DFT results

Calculations on AsSeI (P2₁/m) with TASK yield a CBM effective mass of 0.29 m₀.

With DFT-LDA, we obtain for YZn₃Ga₄ (P4/mmm) a density of electronic states g(E) within roughly 0.2 eV on either side of the Fermi level of 0.178 states/eV per atom.